Compound, Symmetry, Case, Method, Remark, Result
ZnGeO3 (001) surface, No. 62, 10.0 Å thick, GGA-PBEsol, -, surface formation energy 1.30 J m⁻²
Cd2RbCsOSe2, No. 2, -, SevenNet-0 (machine-learned potential), -, formation energy -0.99 eV/atom
SnRhRuY (110) surface, No. 216, 9.2 Å thick, HSE, -, E_vac − EF 3.72 eV
SnInAg14, No. 123, "neutral In-on-Ag antisite defect (site 2 of 5), 32-atom simulation cell, with respect to the elemental phases", PET-OMat-S (machine-learned potential), -, defect formation enthalpy ΔHf -0.21 eV
Se2S, No. 4, "Cl dopant on a Se site (site 2 of 2), on 1 of 24 sublattice sites", GW (G0W0 from r2SCAN), -, theoretical largest Eg near the Fermi energy 1.348 eV; theoretical HOMO-LUMO gap 1.126 eV
ScMoO4F, C2/m, "(001) surface, 14.8 Å film", r²SCAN, -, CBM depth below vacuum 5.09 eV
GaTaOBr4, No. 1, -, SG4, -, theoretical bandgap energy 1.19 eV
SrLa4Se5, I4/mmm, "(110) surface, 12.1 Å film", HSE, -, E_vac − EF 2.29 eV
SnIn2AgSr, No. 107, -, HSE, -, electronic DOS in a window of about ±0.2 eV centered on the Fermi energy 0.178 states/eV per atom
NbTiCAs (11-20) surface, No. 164, 6.5 Å thick, r2SCAN+D3(BJ)-ATM, -, electronic DOS in a window of about ±0.2 eV centered on the Fermi energy 0.409 states/eV per atom
RuBa2O2Se2, No. 12, "As dopant on a Se site, doped with 12.5% arsenic", r²SCAN, "doubtful: the cells may differ in a second way, such as a distortion that only some of them made, so their differences needn't come from the stated change", mean distance between the dopant and its 2 nearest neighbours 2.432 Å
Al2NbHf3C2, No. 156, "Zn dopant on an Al site (next to 6 Al, 3 Hf and 3 Nb), on 1 of 8 sublattice sites", r²SCAN, -, substitution energy E_sub 0.81 eV
IrTiSc, No. 157, "neutral Ir-site vacancy (9-fold site), 27-atom simulation cell, with respect to the elemental phases", LDA, -, defect formation enthalpy ΔHf 4.29 eV
AgPd5Ca6 (010) surface, No. 65, 22.3 Å thick, r2SCAN-L, -, E_vac − EF 2.87 eV
zincblende HgTe, -, "Rh dopant on a Hg site, on 1 of 16 sublattice sites", optB88-vdW, doubtful, cell spin magnetic moment 1.002 μB; maximum atom-resolved spin moment 0.446 μB
In3BAs2Sb2 (010) surface, No. 8, 6.3 Å thick, r²SCAN, -, surface formation energy 0.51 J m⁻²